1. cubic HfZrRuRh (F-43m): r²SCAN unit-cell parameter a 6.507 Å, volumetric mass density 11.42 g cm⁻³, mean NN distance 2.818 Å, separation of the closest pair of atoms 2.818 Å
2. rhombohedral Ca2BiSbO6 (R-3), W dopant on a Sb site (W_{Sb}), site fraction 1/4: r²SCAN unit-cell parameter a 5.885 Å, lattice constant c 14.02 Å, mean dopant-site bond length (CN = 6) 1.974 Å, relative change in mean atomic volume -0.487 %